Computed values

ordered Na0.5Li0.5AlO2 (C2221) / GGA-PBEsol / static relative permittivity 6